Simulation summary

- Ca$_{2}$Ti$_{2}$MnO$_{8}$ [C2/m]: GGA-PBEsol net moment 0.23 μB per atom